DFT results

L12 PtNi3 in Pm-3m
functional: TPSS
net moment: 0.62 μB per atom
experiment: saturation moment per atom 0.415 μB (Cu3Au type, 0 K, ordered state)

Fe-Co-Pd-Pt compound Fe$_5$CoPd$_3$Pt in Pmm2
functional: HSE06
net moment: 1.93 μB per atom

Pu-Zn compound PuZn$_2$ in P6/mmm
functional: PBEsol
net moment: 1.80 μB per atom

U-Pt-In compound UPtIn in P$\bar{6}$2m, +3% biaxial strain in the (10-10) plane
functional: r2SCAN
net moment: 0.85 μB per atom
experiment: unstrained UPtIn (Fe2P type, P-62m): saturation moment per atom 0.0833 μB (polycrystal, 4.2 K, spontaneous moment)

UCo$_2$Ge$_2$ (uranium cobalt germanide) in I4/mmm
functional: rVV10
net moment: 0.60 μB per atom

MoMnCu6 in P-6m2, on the lattice of MoMnCo6
functional: N12
net moment: 0.45 μB per atom

BaMn2As2O in P4/mmm, spins parallel
functional: HSE06
net moment: 1.49 μB per atom

Ag3RhCo6 in P3m1, on the lattice of Ir3RhCo6
functional: HSEsol
net moment: 1.25 μB per atom